First-principles data

At the r²SCAN+rVV10 level, the clean GaAs(110) surface after uptake of 17.7 H atoms/nm² (1.35 nm² surface cell) (remark: a rebuilt layer, which a real surface needn't reach; from a provisional projection) shows an avg. ICOHP(As–Ga) before modification (intact back bonds, lifted surface As bound to 2 added H) of -5.55 eV and an avg. intact As-Ga back-bond ICOHP (after modification, lifted surface As bonded to 2 added H) of -4.50 eV.